First-principles data

Within r²SCAN, TaVO4 [I41md] is found to have a magnetisation of 0.35 T and a lead of parallel spins over the best other order of 10 meV per magnetic atom.

Within r²SCAN+U, VO [Pmmn, no. 59] is found to have a magnetisation of 0.00 T and a lead of parallel spins over the best other order of -329 meV per magnetic atom.